DFT results

an α-In₂Se₃-type monolayer of GaInSe₂Te with Se-Ga-Te-In-Se stacking from the bottom (coherent P reversal, clamped lattice, initial state: fourfold metal bottom, sixfold top, s = path length in all-atom coordinates, polar form = fourfold metal below) was studied in r2SCAN+rVV10 (remark: not checked against measurements; rough, as the gap is nearly or fully closed), where its height of the middle anion above the metals' mean at s = 0.34 Å equals 0.30 Å, its height of the middle anion above the metals' mean at s = 0.68 Å equals 0.27 Å, its height of the middle anion above the metals' mean at s = 1.02 Å equals 0.22 Å, its height of the middle anion above the metals' mean at s = 1.36 Å equals 0.15 Å, its height of the middle anion above the metals' mean at s = 1.69 Å equals 0.07 Å and its height of the middle anion above the metals' mean at s = 2.04 Å equals -0.02 Å.